Formula & Space group & System & Functional & Remark & Result \\
\hline
Zn$_{3}$Ta$_{2}$O$_{8}$ & C2/c & gap: G0W0, wavelength: 589, thickness: 500 & r2SCAN with independent particles and G0W0's gap, at long wavelengths & - & long-wave refractive index by independent particles 1.95; long-wave birefringence by independent particles 0.025 \\
Sr2DyMoO6 & P21/c & - & HSE & 4f moments left out; the magnetic order is undecided & largest atomic moment 0.51 μB; magnetisation 0.08 T; lead of parallel spins over the best other order 0.0 meV per magnetic atom \\
Nd$_{3}$NTe$_{3}$(100) & Pnma & - & r²SCAN & 4f levels left out & ionization potential 5.00 eV \\
Ti$_{2}$VO$_{4}$ & C2/m & temperature: 300 & Boltzmann equation in r2SCAN+U & without scattering by spins & mean lattice thermal conductivity at 300 K by the Boltzmann equation in r2SCAN+U 18.98 W/(m K); lattice thermal conductivity in r2SCAN+U at 300 K in the worst direction 13.92 W/(m K); ratio of the lattice thermal conductivity in r2SCAN+U at 300 K in the best direction to that in the worst 1.59 \\
Sc$_{3}$IrAl$_{3}$Si$_{2}$(11$\bar{2}$0) & P$\bar{6}$2m & - & r²SCAN & - & surface energy 1.56 J/m² \\
Li$_{2}$SnSe$_{3}$ & Cc & - & derived from AMSET without the carriers' screening of phonons (r2SCAN's bands fitted to HSE06's, with spin-orbit coupling), and from the phonons' Boltzmann equation (r2SCAN) & - & peak figure of merit with holes at 600 K for the lattice scaled from 300 K 0.115 \\
Li$_{2}$Cu$_{2}$MgSi$_{4}$O$_{12}$ & P$\bar{1}$ & - & r2SCAN+U & - & strongest infrared line 939 cm⁻¹; strength of the strongest infrared line 2147 km/mol per formula unit; strength per volume of all the infrared lines 67.74 km/mol per Å³; share of the strongest infrared line in the strength of all 15 %; highest vibration at Γ, without the longitudinal shift 1052 cm⁻¹ \\
Ag$_{2}$BeSnS$_{4}$ & I$\bar{4}$2m & - & Boltzmann equation in r2SCAN & - & share of the lattice thermal conductivity that is tunnelling between modes at 300 K by the Boltzmann equation in r2SCAN 15.27 %; ratio of the best direction's lattice thermal conductivity to the worst's at 300 K by the Boltzmann equation in r2SCAN 1.70; lattice thermal conductivity in its worst direction at 300 K by the Boltzmann equation in r2SCAN 0.76 W/(m K); mean width of the phonons, as a share of their frequency, at 300 K by the Boltzmann equation in r2SCAN 5.35 %; mean lattice thermal conductivity at 300 K by the Boltzmann equation in r2SCAN 1.12 W/(m K); mean lattice thermal conductivity in r2SCAN at 300 K in grains of 20 nm 0.731 W/(m K) \\
Y2GeO5 & C2/c & - & r2SCAN+rVV10 & - & net moment 0.00 μB per atom \\
Mn$_{3}$SnH & Pm$\bar{3}$m & - & r2SCAN+DMFT at 600 K with a fixed double counting & - & electrons' thermal conductivity at 600 K by DMFT 6.22 W/(m K) \\
Mg$_{2}$Ti$_{3}$O$_{8}$ & P31c & - & r2SCAN+rVV10 & - & shear modulus 68 GPa; Young's modulus 174 GPa \\
BaBi$_{2}$O$_{6}$ & P$\bar{3}$1m & - & Boltzmann equation in the hybrid HSE06 & - & share of the lattice thermal conductivity that is tunnelling between modes in HSE06 at 300 K 2.98 %; ratio of the best direction's lattice thermal conductivity to the worst's at 300 K by the Boltzmann equation in HSE06 2.13; lattice thermal conductivity in its worst direction at 300 K by the Boltzmann equation in HSE06 2.61 W/(m K); mean width of the phonons, as a share of their frequency, in HSE06 at 300 K 1.4 %; mean lattice thermal conductivity at 300 K by the Boltzmann equation in HSE06 4.57 W/(m K) \\
Ti$_{3}$NbC$_{4}$ & R$\bar{3}$m & spin-orbit: if heavy & phonons alone in r2SCAN, at 300 K & - & phonon-limited resistivity at 300 K in r2SCAN, with any correction for spin-orbit coupling 20.79 μΩ cm; mean free path of electrons at 300 K in r2SCAN, with any correction for spin-orbit coupling 6.9 nm \\
Ti$_{2}$W$_{2}$C$_{3}$ & C2/m & - & r2SCAN, from the Fermi surface & - & mean plasma frequency 4.10 eV \\
NaLiTe & Pnma & (100) surface & r2SCAN+rVV10 & - & ionization potential 3.64 eV \\
RbNi4As3 & P4/mmm & - & GGA-PBEsol & - & volume 17.6 Å³ per atom \\